Computed values

Q: What does r²SCAN+rVV10 give for LiCu2P2 (I4/mmm)?
A: The net moment is 0.00 μB per atom.

Q: What does r2SCAN give for lithium hexafluoroaurate (R-3, rhombohedral)?
A: The net moment is 0.00 μB per atom.